First-principles data

amorphous In-Ga-Zn oxide (In:Ga:Zn = 5:1:6), O atom (bonded to 1 Ga and 3 Zn; to 1 Ga and 2 Zn without the defect; 3.43 Å from the defect) at interstitial H (charge -1; as a hydroxyl; nearest metals In at 2.7 Å, Zn at 2.7 Å, Ga at 2.8 Å, Zn at 2.8 Å and Zn at 3.3 Å) by HSE06 on r²SCAN geometries (remark: such values missed their lab check; a learned potential made the glass; it may ionize in a larger cell; metals trap two of the electrons, and in HSE06 such forms are almost never as stable as charge +1; the sign means little, as η is near 1) -> ¹⁷O quadrupolar coupling constant C_Q -3.15 MHz
amorphous oxide with a metal composition of In:Ga:Zn = 5:1:3, O atom (bonded to 2 In and 2 Zn; 2.73 Å from the defect) at an O vacancy (charge +2; the missing O was bonded to 2 In and 2 Zn; nearest metals In at 2.3 Å, In at 2.5 Å, Zn at 2.5 Å, Zn at 2.7 Å and Zn at 2.8 Å) by r2SCAN (remark: such values missed their lab check; a learned potential made the glass; includes a lasting rearrangement of the glass) -> ¹⁷O quadrupolar coupling constant C_Q -3.51 MHz, η$_Q$ 0.23